{"compound": "HfTi2Ga", "space_group": "Cmcm", "method": "DFT-r2SCAN", "G-modulus [GPa]": 44, "E [GPa]": 117}
{"compound": "Ba₄Zn₂O", "space_group": "P4/mmm", "system": "(0 0 1)-oriented surface", "method": "DFT-r2SCAN", "remark": "on the BaO side of (001), N next to Ba, H to Ba and O", "DFT-r2SCAN reaction barrier for NH₃ dissociation from the adsorbed molecular precursor [eV]": 0.13, "transition-state energy ETS for dissociative adsorption of NH₃ (r²SCAN) [eV]": -0.44}
{"compound": "NdScNi", "space_group": "Pnma", "system": "(1 0 1)-oriented surface, spin-restricted", "method": "r²SCAN+rVV10", "surface energy per unit area [J/m^2]": 1.2}
{"compound": "Eu₄As₂O", "space_group": "I4/mmm", "system": "(1 0 3)-oriented surface", "method": "RPBE", "RPBE ΔE_ads(*N) [eV]": 0.43}